DFT results

DFT-LDA predicts that CoLuSeTe (P3m1) (using the ScCoTeSe cell parameters) has a density of states within about 0.2 eV of the Fermi energy of 0.661 states/eV per atom and a mean Fermi velocity ⟨vF⟩ of 3.469 10⁵ m/s.

rev-vdW-DF2 gives C₃Ge₃Sn₂ (P3m1) a density of states within about 0.2 eV of the Fermi energy of 0.314 states/eV per atom.